Calculated properties

| Crystal | Space group | System | Theory | Result |
|---|---|---|---|---|
| intermetallic LaCu<sub>2</sub>Al<sub>3</sub> | P6/mmm, no. 191 | point defect Ag<sub>Cu</sub>, 1/18 substitution | r²SCAN+rVV10 | density of states N(E) averaged over approximately E<sub>F</sub> ± 0.4 eV 0.289 states/eV per atom |
| V<sub>4</sub>C<sub>2</sub>PS | P-6m2, no. 187 | neutral point defect Vac<sub>V</sub> (site 1 of 2), 32-atom supercell | HSE06 | density of states N(E) averaged over approximately E<sub>F</sub> ± 0.4 eV 0.359 states/eV per atom |
| zirconium titanium vanadium nitride Zr<sub>2</sub>Ti<sub>3</sub>VN<sub>8</sub> | Cm, no. 8 | - | r²SCAN+D3(BJ) | density of states N(E) averaged over approximately E<sub>F</sub> ± 0.4 eV 0.118 states/eV per atom |
| indium gold bismuth antimonide In<sub>4</sub>Au<sub>8</sub>Bi<sub>3</sub>Sb | Fmm2, no. 42 | - | r2SCAN | density of states N(E) averaged over approximately E<sub>F</sub> ± 0.4 eV 0.379 states/eV per atom; ΔE<sub>mix</sub> vs. Pmma InAu<sub>2</sub>Bi and Pmma InAu<sub>2</sub>Sb -1.546 meV per atom |
| A15 Nb3Ge | Pm-3n | - | TM | density of states N(E) averaged over approximately E<sub>F</sub> ± 0.4 eV 1.095 states/eV per atom |
| Sc4As3Te | P63/mmc | Ni substituting for As (site 1 of 2), 1 in 18 | PBEsol | density of states N(E) averaged over approximately E<sub>F</sub> ± 0.4 eV 0.354 states/eV per atom |
| intermetallic AuAg<sub>2</sub>In | P4/mmm, no. 123 | point defect Hg<sub>In</sub>, 1/8 substitution | r2SCAN | density of states N(E) averaged over approximately E<sub>F</sub> ± 0.4 eV 0.304 states/eV per atom |
| Bi<sub>3</sub>Sb<sub>2</sub>Se | C2/m, no. 12 | - | r²SCAN+rVV10 | density of states N(E) averaged over approximately E<sub>F</sub> ± 0.4 eV 0.462 states/eV per atom |
| intermetallic Y<sub>3</sub>IrPd<sub>2</sub>Al<sub>3</sub> | P31m, no. 157 | point defect Pt<sub>Pd</sub>, 1/6 substitution | optB88-vdW | density of states N(E) averaged over approximately E<sub>F</sub> ± 0.4 eV 0.695 states/eV per atom |
| intermetallic La<sub>6</sub>RuPt<sub>2</sub>Pd | R3, no. 146 | - | TM | density of states N(E) averaged over approximately E<sub>F</sub> ± 0.4 eV 0.845 states/eV per atom |
| Ca2LaZn2Ga2 | R-3m | neutral Ga-on-Zn antisite, 28-atom cell | HSE12s | density of states N(E) averaged over approximately E<sub>F</sub> ± 0.4 eV 0.410 states/eV per atom |
| lanthanum iron cobalt boride LaFeCoB<sub>2</sub> | I-4m2, no. 119 | neutral point defect Fe<sub>Co</sub>, 25-atom supercell | mBEEF | density of states N(E) averaged over approximately E<sub>F</sub> ± 0.4 eV 0.622 states/eV per atom |
| D022 TaPd3 | I4/mmm | As substituting for Ta, 1 in 9 | HSE06 | density of states N(E) averaged over approximately E<sub>F</sub> ± 0.4 eV 0.286 states/eV per atom |
| GeSi7 | R-3m | Sb substituting for Ge, under +0.8% of biaxial strain in the (0001) plane ({111} on the underlying cubic axes), 1 in 4 | HSE06 | density of states N(E) averaged over approximately E<sub>F</sub> ± 0.4 eV 0.367 states/eV per atom |
| intermetallic Au<sub>3</sub>In<sub>3</sub>Sn | R-3, no. 148 | point defect Ge<sub>Sn</sub>, 1/4 substitution | HSE06 | density of states N(E) averaged over approximately E<sub>F</sub> ± 0.4 eV 0.334 states/eV per atom |
| HfPdCuGa | F-43m | Mo substituting for Hf, 1 in 8 | r²SCAN+SOC | density of states N(E) averaged over approximately E<sub>F</sub> ± 0.4 eV 0.308 states/eV per atom |